compound  symmetry  system  functional  remark  metastable (7+/6+) defect level above the top of the valence band [eV]  metastable (7+/6+) defect level below the bottom of the conduction band [eV]
monoclinic HfO2  P2_1/c, #14  S–Sc complex (S_{O}–Sc_{Hf})  HSE06  the host may rearrange around S_O–Sc_Hf(+7); S_O–Sc_Hf(+7) may not be converged; a level of S_O–Sc_Hf may be missing  1.59  4.10